1. rearranged form of bare β-Si3N4(0001), one impact of a neutral 25 eV C atom, incident along the normal, on a line that passes 1.78 Å from N 0.8 Å below the top and 0.46 Å from Si 1.9 Å below the top, slab at 0 K, at the moment of the greatest force on the projectile: r2SCAN (remark: not checked against measurements; one trajectory, not a mean) potential energy (relative to the slab at rest and the projectile far away) 16.37 eV
2. F-terminated Si(100)-(2×1) (one F per dimer atom), one impact of a neutral 25 eV Cl atom, incident along the normal, on a line that passes 1.31 Å from Si 2.5 Å below the top and 0.63 Å from Si 3.9 Å below the top, slab at 0 K, at the moment of the greatest force on the projectile: RPBE on r2SCAN geometries (remark: not checked against measurements; one trajectory, not a mean) potential energy (relative to the slab at rest and the projectile far away) 11.54 eV